First-principles data

The Ti_Cu defect in stannite-type copper cadmium tin selenide (1 of 10 replaced) was studied in r2SCAN+rVV10 (remark: doubtful: the moment doesn't fit the electron count, so bands are partly filled on this k-mesh), where its calculated gap between filled and empty levels equals 0.000 eV. Within DD-RSH-CAM, Ta substituting for Ti in Sr2HfTiO6 (space group C2/m) (1 in 4) is found to have a calculated gap between filled and empty levels of 0.000 eV. The In_i[0] defect in In8P4As3Sb (space group P3m1) (supercell size: 48 atoms) was studied in HSE06, where its calculated gap between filled and empty levels equals 0.000 eV. Within HSE06, Bi substituting for Sn (next to 3 Ge and 1 Si) in Sn2Ge7Si3 (space group Cm) (1 in 6) is found to have a calculated gap between filled and empty levels of 0.000 eV. The Mo_Se[0] defect (next to 3 Mo) in Mo3WS4Se4 (space group Pmm2) (supercell size: 24 atoms) was studied in r²SCAN, where its calculated gap between filled and empty levels equals 0.165 eV. The Vac_Al[0] defect in gadolinium aluminate (GdAlO3) (space group Imma) (supercell size: 40 atoms) was studied in r²SCAN, where its calculated gap between filled and empty levels equals 0.000 eV. The Vac_I[0] defect (site 1 of 6) in ordered In0.5Al0.5I2 (space group P21/m) (supercell size: 24 atoms) was studied in LDA, where its calculated gap between filled and empty levels equals 0.262 eV. Within r²SCAN, O substituting for S in β-HgS (space group F-43m) (12.5% O) is found to have a calculated gap between filled and empty levels of 0.000 eV. ordered Cd0.8Zn0.2O (space group R3m) was studied in vdW-DF-cx, where its calculated gap between filled and empty levels equals 0.000 eV. The As_N defect (site 1 of 4) in Sc5Y3N8 (space group C2/m) (1 of 16 replaced) was studied in BEEF-vdW, where its calculated gap between filled and empty levels equals 0.000 eV. Within PBEsol, the S_N defect (site 2 of 2) in In6N2P3As (space group P3m1) (1 of 8 replaced) (remark: doubtful: the moment doesn't fit the electron count, so bands are partly filled on this k-mesh) is found to have a calculated gap between filled and empty levels of 0.000 eV. Within HSE06, L12 SnPd3 (space group Pm-3m) is found to have a calculated gap between filled and empty levels of 0.000 eV. Bi substituting for Sn (next to 2 S and 4 Se) in Pb3Sn2S4Se (space group I4mm) (1 in 10) was studied in LDA, where its calculated gap between filled and empty levels equals 0.000 eV. P substituting for Se (site 2 of 3) in In4S3Se3 (space group Cm) (1 in 9) was studied in HSE06, where its calculated gap between filled and empty levels equals 1.001 eV, its net spin moment of the cell equals 1 μB and its largest spin moment on one atom equals 0.372 μB. Cd substituting for Si in BaSi2 (space group P4332) (6.25% Cd) was studied in HSE06, where its calculated gap between filled and empty levels equals 0.172 eV. Within M05-2X, the Cu_Al defect in sapphire (alumina) (1 of 16 replaced) is found to have a calculated gap between filled and empty levels of 6.637 eV, a net spin moment of the cell of 2 μB and a largest spin moment on one atom of 1.182 μB. The Vac_Cl[0] defect in PdRb2F2Cl2 (space group Pmm2) (supercell size: 28 atoms) was studied in DD-r2SCANH, where its calculated gap between filled and empty levels equals 5.128 eV, its net spin moment of the cell equals 1 μB and its largest spin moment on one atom equals 0.748 μB. The Vac_Ca[0] defect (site 2 of 2) in CaSb (space group P-62m) (supercell size: 36 atoms) was studied in HSE06, where its calculated gap between filled and empty levels equals 0.000 eV. The As_Se defect (next to 1 Hg and 3 Zn) in Zn3HgSe2Te2 (space group R3m) (As doping level: 12.5%) was studied in HSE06, where its calculated gap between filled and empty levels equals 0.000 eV. A neutral Sn vacancy in Rb2ThSnS4 (space group P2/m) (32-atom cell) was studied in HSE06, where its calculated gap between filled and empty levels equals 1.312 eV. The Ge_Sb defect in AgSrBaSb (space group F-43m) (1 of 8 replaced) was studied in PBEsol, where its calculated gap between filled and empty levels equals 0.000 eV. Co substituting for Si (site 1 of 3) in open-framework Si (Si24) (space group Cmcm) (1 in 60) was studied in LDA, where its calculated gap between filled and empty levels equals 0.101 eV. Within LDA, the As_Bi defect in BiNa2Rb (space group Pmmn) (As doping level: 25%) is found to have a calculated gap between filled and empty levels of 0.000 eV. Within PBEsol, the Al_As[0] defect (site 1 of 7) in Al2Ga4InAs7 (space group R3m) (supercell size: 42 atoms) is found to have a calculated gap between filled and empty levels of 0.000 eV. The H_i[0] defect in WSTe (space group P-6m2) (supercell size: 24 atoms) was studied in HSE06+D3(BJ), where its calculated gap between filled and empty levels equals 0.000 eV. Within r²SCAN, titanium substituting for iodine in CsIO3 (space group Pmn21) (1 in 6) is found to have a calculated gap between filled and empty levels of 1.519 eV. Al9In2GeAs2Sb10 (space group Pm) (closely spaced dopants) was studied in r²SCAN, where its calculated gap between filled and empty levels equals 0.000 eV. Within rev-vdW-DF2, the Hf_Sc defect (site 1 of 2) in Sc2YN3 (space group Pmmn) (1 of 8 replaced) is found to have a calculated gap between filled and empty levels of 0.000 eV. The Cl_S defect in ordered InSe0.75S0.25 (space group P63mc) (1 of 6 replaced) was studied in HSE06+D3(BJ) (remark: doubtful: a missing or small moment may come from starting with too little spin, or none), where its calculated gap between filled and empty levels equals 0.000 eV. Within vdW-DF-C09, Nb substituting for Si in stannite Cu2ZnSiTe4 (space group I-42m) (1 in 4) (remark: doubtful: the moment doesn't fit the electron count, so bands are partly filled on this k-mesh) is found to have a calculated gap between filled and empty levels of 0.000 eV. Within HSE06, the Co_Fe defect in FeMgLiO3 (space group C2) (1 of 8 replaced) is found to have a calculated gap between filled and empty levels of 2.718 eV, a net spin moment of the cell of 1 μB and a largest spin moment on one atom of 4.142 μB. The P_Te defect in CsTe (space group Pbam) (1 of 16 replaced) was studied in PBEsol, where its calculated gap between filled and empty levels equals 0.087 eV.